Calculated properties

formula & symmetry & functional & remark & highest optical phonon frequency at Γ [cm⁻¹] \\
\hline
PdSr$_{2}$ & No. 140 & PBEsol & without LO-TO splitting & 135 \\
Al2CO & I-42d & SevenNet-l3i5+D3(BJ) (machine-learned potential) & without LO-TO splitting & 756 \\
NiY$_{5}$Se$_{4}$ & No. 87 & MACE-MPA-0 (machine-learned potential) & without LO-TO splitting & 179 \\
Ga$_{4}$Co$_{3}$ & No. 166 & PET-OMat-S (machine-learned potential) & without LO-TO splitting & 254 \\
RhIr$_{4}$Mo$_{5}$ & No. 123 & PBEsol & without LO-TO splitting & 251 \\
AuMoV$_{2}$ & No. 129 & PET-OMat-S (machine-learned potential) & without LO-TO splitting & 289 \\
SnTa$_{8}$ & No. 139 & PET-MAD-S 1.6 (machine-learned potential) & without LO-TO splitting & 158 \\
AlFe$_{5}$Si$_{4}$ & No. 123 & PBEsol & without LO-TO splitting & 484 \\
Pt$_{2}$GeSi$_{2}$ & No. 11 & PET-MAD-S 1.6 (machine-learned potential) & without LO-TO splitting & 432 \\
MgIr4 & I4/m & PBEsol & without LO-TO splitting & 341 \\
Co$_{6}$Nb$_{2}$Ta$_{5}$ & No. 166 & MACE-MPA-0 (machine-learned potential) & without LO-TO splitting & 266 \\
SnAg$_{6}$Sr$_{2}$ & No. 164 & PBEsol & without LO-TO splitting & 160 \\